Computed values

When the Hf5Fe4Pd(1 0 1) surface (P4/mmm, #123) (d_slab = 12.1 Å) is calculated with r²SCAN+rVV10, the DOS within ~0.2 eV of EF is 0.619 states/eV per atom.
When NbPtS3Se (Pm) is calculated with HSE06+D3(BJ), the average volume per atom is 18 A^3/atom.